Simulation summary

Lu-doped, O-deficient tetragonal HfO2 (P42/nmc) with Lu on 6.25% of cation sites and compensating vacancies on 1.56% of O sites, polar-phase (111) in-plane lattice, ε∥ = -2%, this phase in its lowest-energy epitaxial orientation, single quasirandom Hf30Lu2O63 supercell / DFT (LDA) (remark: the same calculation in r2SCAN+rVV10 missed its lab check; the tetragonal cell is distorted, and is tetragonal only on average) / one third of the trace of the static dielectric tensor at fixed strain 35.7 / clamped out-of-plane static dielectric constant, with the fourfold axis tilted about 55° from the normal 42.3 / ε_min^S (static, smallest principal value) 20.0 / intermediate principal value of the clamped static dielectric tensor 35.1 / maximum principal value of the clamped static dielectric tensor (constant strain) 51.8